- thermal ALD of Mo on Mo(110) from Mo(CO)6, then H2O, doses: 10 Pa for 2 s then 100 Pa for 10 s, with 5 s purges: a mean-field microkinetic model on rev-vdW-DF2 (worse than guessing on published processes) (remark: this model missed its lab check; the model has no sink for the precursor's carbon, so any that stays limits growth; saturation is unsure, as dense layers rebuild the surface; no growth of Mo, with solid C favoured; that may be false, as this functional puts deposition too far uphill; not yet steady) net GPC (Mo, 100 °C) 0.090 atoms/nm²